Calculated properties

Q: What does HSE06 give for a neutral missing S atom (VS) (next to 1 Ag and 3 Ti) in titanium silver sulfide (Ti3Ag3S8) (space group R-3m, #166) (supercell size: 28 atoms) (remark: doubtful: the average over energy may be far from the value at the Fermi level itself, and can even change the other way)?
A: The density of states within about 0.4 eV of the Fermi energy is 0.283 states/eV per atom.

Task: estimate the N12 result for a Cu substitutional on Ag (CuAg) (site 2 of 2) in silver tin selenide (Ag3SnSe4) (space group I-42m, #121) (1 out of 12).
Answer: density of states within about 0.4 eV of the Fermi energy 0.550 states/eV per atom

Task: estimate the r2SCAN+SOC result for Ta substituting for Ti in Ti2MoGe6 (space group C222) (1 in 8).
Answer: density of states within about 0.4 eV of the Fermi energy 0.340 states/eV per atom

Task: estimate the HSE06 result for a neutral Si-on-Sn antisite defect (SiSn) (next to 4 Ge) in Ge4 Si1 Sn1 (space group Pm, #6) (supercell size: 24 atoms).
Answer: density of states within about 0.4 eV of the Fermi energy 0.017 states/eV per atom

Q: What does PBEsol give for a Ti substitutional on Ta (TiTa) in potassium tantalum ruthenium oxide (K2TaRuO6) (space group Fm-3m, #225) (1 out of 4) (remark: not the ground state; doubtful)?
A: The density of states within about 0.4 eV of the Fermi energy is 0.428 states/eV per atom, the degree of spin polarisation around EF is 12.92 %, the total magnetic moment per cell is 4.247 Bohr magnetons and the largest on-site spin moment is 0.831 Bohr magnetons.

Task: estimate the LDA (VWN) result for Zn substituting for Co (site 9 of 11) in Co11Pd3 (space group P3m1) (9.09% Zn).
Answer: density of states within about 0.4 eV of the Fermi energy 0.957 states/eV per atom, degree of spin polarisation around EF -48.04 %, total magnetic moment per cell 16.82 Bohr magnetons and largest on-site spin moment 1.752 Bohr magnetons

Q: What does r2SCAN give for Ag1 Se3 Sn2 Te1 (space group R-3m, #166)?
A: The density of states within about 0.4 eV of the Fermi energy is 0.408 states/eV per atom.

Task: estimate the PBEsol result for a Hf substitutional on Ti (HfTi) in TiW7 intermetallic (space group P4/mmm, #123) (1 out of 4).
Answer: density of states within about 0.4 eV of the Fermi energy 0.424 states/eV per atom

Q: What does mBEEF give for a neutral C vacancy in HfZrC (space group P3m1) (27-atom cell)?
A: The density of states within about 0.4 eV of the Fermi energy is 0.770 states/eV per atom.

Q: What does r2SCAN give for As substituting for Sb in Zr5TaSb2 (space group C2/c) (1 in 8)?
A: The density of states within about 0.4 eV of the Fermi energy is 0.777 states/eV per atom.

Q: What does optB88-vdW give for a neutral missing Te atom (VTe) in palladium silver telluride (Pd5Ag2Te) (space group I4mm, #107) (supercell size: 32 atoms)?
A: The density of states within about 0.4 eV of the Fermi energy is 0.579 states/eV per atom.

Task: estimate the HSE12 result for As3 Ca2 La4 N2 (space group I4/mmm, #139).
Answer: density of states within about 0.4 eV of the Fermi energy 0.183 states/eV per atom

Q: What does r2SCAN give for CoGa2 intermetallic (space group Cmcm, #63)?
A: The density of states within about 0.4 eV of the Fermi energy is 0.377 states/eV per atom.

Task: estimate the r2SCAN result for lanthanum copper aluminum silicide (La2CuAl6Si4) (space group R-3m, #166).
Answer: density of states within about 0.4 eV of the Fermi energy 0.261 states/eV per atom

Q: What does SOGGA give for TaMnB4 (space group P6/mmm)?
A: The density of states within about 0.4 eV of the Fermi energy is 0.293 states/eV per atom and the largest on-site spin moment is 2.011 Bohr magnetons.

Q: What does GAM give for a neutral missing Nb atom (Va_Nb) (site 4 of 4) in C2 N3 Nb4 V1 (space group P3m1, #156) (supercell size: 40 atoms)?
A: The density of states within about 0.4 eV of the Fermi energy is 0.448 states/eV per atom.

Task: estimate the HSE06+D3(BJ) result for a Sb substitutional on S (SbS) (site 1 of 4) in 6R-tantalum disulphide (1 out of 16) (remark: doubtful: the cells may differ in a second way, such as a distortion that only some of them made, so their differences needn't come from the stated change).
Answer: density of states within about 0.4 eV of the Fermi energy 0.368 states/eV per atom

Q: What does HISS give for a Se substitutional on P (Se_P) in vanadium phosphide (V3P) (space group Pm-3n, #223) (1 out of 8)?
A: The density of states within about 0.4 eV of the Fermi energy is 0.277 states/eV per atom.

Task: estimate the HSE06 result for a neutral Ag-on-Al antisite (site 2 of 3) in Ba2Ag3Al4Sn (space group P-4m2) (30-atom cell).
Answer: density of states within about 0.4 eV of the Fermi energy 0.450 states/eV per atom

Q: What does BEEF-vdW give for a neutral O vacancy (next to 1 Al and 1 Ti) in Sr3Ti2AlO9 (space group P-3m1) (45-atom cell)?
A: The density of states within about 0.4 eV of the Fermi energy is 0.275 states/eV per atom.

Task: estimate the HSE06+D3(BJ) result for a neutral Hf vacancy (site 3 of 3) in Hf3Sn2Se5Te5 (space group P1) (30-atom cell) (remark: doubtful: the cell, or its vacuum, may be too small for this result).
Answer: density of states within about 0.4 eV of the Fermi energy 0.256 states/eV per atom

Q: What does SCAN+rVV10 give for a neutral Ni interstitial (Ni_i) in zirconium titanium nickel silicide (Zr3Ti4NiSi8) (space group Pm, #6) (supercell size: 32 atoms) (remark: doubtful: the average over energy may be far from the value at the Fermi level itself, and can even change the other way)?
A: The density of states within about 0.4 eV of the Fermi energy is 0.415 states/eV per atom.

Q: What does r2SCAN+SOC give for a Ru substitutional on Ir (RuIr) in TiIr2Al intermetallic (space group I4/mmm, #139) (1 out of 16)?
A: The density of states within about 0.4 eV of the Fermi energy is 0.262 states/eV per atom.

Q: What does HSE06 give for a neutral missing Mg atom (VMg) in MgLaAu4Zn2 intermetallic (space group R-3m, #166) (supercell size: 32 atoms)?
A: The density of states within about 0.4 eV of the Fermi energy is 0.375 states/eV per atom.

Task: estimate the PBEsol result for D019 MoCo3 (space group P63/mmc).
Answer: density of states within about 0.4 eV of the Fermi energy 0.910 states/eV per atom, degree of spin polarisation around EF -2.06 % and largest on-site spin moment 0.314 Bohr magnetons

Q: What does r2SCAN give for an In substitutional on Ag (InAg) in Sr7Ag3 intermetallic (space group P63mc, #186) (1 out of 12)?
A: The density of states within about 0.4 eV of the Fermi energy is 0.864 states/eV per atom.

Task: estimate the r2SCAN result for 6R-TaSe2 (space group R3m).
Answer: density of states within about 0.4 eV of the Fermi energy 0.533 states/eV per atom

Q: What does HSE03 give for NiCu2Al intermetallic (space group P4/mmm, #123)?
A: The density of states within about 0.4 eV of the Fermi energy is 0.331 states/eV per atom, the modulus of rigidity (Hill average) is 56.89 GPa, the Young's modulus E in the Hill approximation is 151.3 GPa, the C11 is 187.2 GPa, the C12 is 151.0 GPa and the C13 is 115.4 GPa.

Q: What does r2SCAN give for lanthanum bismuth nitride (La7Bi3N2) (space group I4/mmm, #139)?
A: The density of states within about 0.4 eV of the Fermi energy is 0.759 states/eV per atom.

Q: What does r2SCAN+rVV10 give for a neutral Ru-on-Ni antisite in RuPt2NiAl4 (space group I4/mmm) (32-atom cell)?
A: The density of states within about 0.4 eV of the Fermi energy is 0.291 states/eV per atom.

Q: What does rMS-RPBEl give for sudovikovite (platinum(IV) selenide)?
A: The density of states within about 0.4 eV of the Fermi energy is 0.227 states/eV per atom.

Task: estimate the r2SCAN+SOC result for O substituting for N (site 1 of 4) in Hf2Ti5N7 (space group R-3m) (3.57% O).
Answer: density of states within about 0.4 eV of the Fermi energy 0.379 states/eV per atom